First-principles data

[SevenNet-l3i5 (machine-learned potential)] YKF₄ (R-3m): bulk modulus = 49 GPa